Crystal  Symmetry  Case  Functional  Remark  Formation energy per atom [eV atom⁻¹]
niobium tungsten vanadium oxide (Nb$_{2}$WVO$_{8}$)  Cmm2  -  DFT (PBE)  not the ground state; doubtful: it includes the strain energy of another functional's geometry  -2.29
magnesium cadmium zinc oxide (MgCd$_{2}$ZnO$_{4}$)  Amm2  -  PW91  doubtful: it includes the strain energy of another functional's geometry  -1.52
ZnSnO3  Pca21  -  DFT (PBEsol)  -  -1.60
Pd2HgSe3  P-3m1  -  PET-OMat-S (machine-learned potential)  -  -0.32
Ge$_{3}$C  P$\bar{3}$m1  -  PET-MAD-S 1.6 (machine-learned potential)  -  1.02
niobium palladium germanide (NbPdGe)  P4/nmm  -  PET-MAD-S 1.6 (machine-learned potential)  -  -0.34
RhPtNi$_{3}$Al$_{10}$ intermetallic  Pm  -  DFT (PBEsol)  -  -0.50
ScBN$_{2}$  Cmm2  -  rev-vdW-DF2  -  -0.65
Co$_{4}$Fe$_{4}$CN  P4/mmm  -  r2SCAN meta-GGA  doubtful: it includes the strain energy of another functional's geometry  0.11
ordered SnSe$_{0.75}$S$_{0.25}$  Pm$\bar{3}$m  -  DFT (PBE)  -  -0.41
Cd$_{2}$AgCCl  Imma  Ima2 order  r2SCAN+D3(BJ)-ATM  -  0.16
Zn2SSe  P3m1  -  DFT (PBE)  -  -0.79
hafnium tantalum oxide (HfTaO$_{4}$)  P2$_{1}$/c  -  MACE-MPA-0 (machine-learned potential)  -  -3.19
ordered Ga$_{0.625}$Al$_{0.375}$Se  P3m1  -  PBE+D3(BJ)  -  -0.60
RuCuAl$_{2}$ intermetallic  Cmmm  -  SevenNet-l3i5 (machine-learned potential)  -  -0.29
Mg3FeF8  Cmmm  -  DFT (PBEsol)  -  -3.08